compound; space group; functional; result
lanthanum palladium indium phosphide La2Pd4InP3; P-4m2; r²SCAN; "interband ε2 (3 eV) 11; interband ε2 (5 eV) 8.4"
manganese tin vanadium chloride MnSnVCl6; P-31c; r2SCAN+U+rVV10; distance to the next valence band of its spin 0.00 eV